First-principles data

Within HSE06, alpha-NbO2 (I41/a) (+3.6% shear strain between [001] and [110]) is found to have a calculated minimum direct band gap of 1.606 eV, an E(ε) − E(0) of 4.504 meV atom⁻¹ and a τ of 3.413 GPa. Within r2SCAN, HgCuBrI (P3m1) is found to have a calculated VBM–CBM gap of 0.00 eV. BaSrIrMg (R3m) was studied in r2SCAN (remark: doubtful), where its mean Fermi speed equals 3.445 10⁵ m/s. Ga3Al2As2Sb3 (I-4m2) was studied in r2SCAN, where its atomic volume equals 26.5 Å³/atom. CaLi4As2 (C2/m) (on the lattice of CaLi4P2) was studied in HSE06, where its calculated VBM–CBM gap equals 1.44 eV. ZnAl4As4Se (R3m) was studied in r2SCAN, where its orientationally averaged effective hole mass (harmonic average) equals 0.335 m_e, its Hill shear modulus equals 41.73 GPa, its VRH Young's modulus equals 105.2 GPa, its elastic constant C11 equals 137.2 GPa and its elastic constant C12 equals 45.51 GPa. Within r2SCAN, Ti2PtNi (P2_1/m) is found to have an atomic volume of 14.5 Å³/atom. AgNi2IO6 (R3) (-2% biaxial strain in the (0001) plane) was studied in HSE06 (remark: not the ground state), where its unit-cell edge length a equals 5.156 Å, its c-axis lattice parameter equals 14.80 Å, its ρ_calc equals 6.554 g cm⁻³, its nearest-neighbor distance averaged over all atoms equals 1.945 Å, its minimum first-shell distance around Ni equals 1.987 Å and its maximum distance from Ni to its first-shell neighbors equals 2.228 Å. Within DD-RSH-CAM, Fr2NiH4 (I4/mmm) (at 3 GPa) is found to have a calculated minimum direct band gap of 4.567 eV and a median energy of optical transitions of 11.90 eV. NaCuHgSiS4 (I-4) was studied in mBEEF, where its orientationally averaged effective hole mass (harmonic average) equals 2.038 m_e. Within HSE06, LaRuPtSi2 (P4/nmm) is found to have a N(E) within ~0.2 eV of E_F of 0.310 states/eV per atom. Zr5MnRh4 (P4/mmm) (on the lattice of Ti5MnRh4) was studied in HSE06, where its calculated VBM–CBM gap equals 0.00 eV. Co3BSn (Pm-3m) was studied in PBEsol (remark: without LO-TO splitting), where its highest Γ-point phonon frequency equals 690 cm^-1. Within OFR2, ScZr2As (Cmcm) is found to have an atomic volume of 20.7 Å³/atom. Within r2SCAN, SrAuAs (P-6m2) is found to have a N(E) within ~0.2 eV of E_F of 0.197 states/eV per atom and a mean Fermi speed of 3.799 10⁵ m/s. Ti2Al7 (Fmmm) was studied in PBEsol, where its Θ_D (elastic) equals 545.5 K.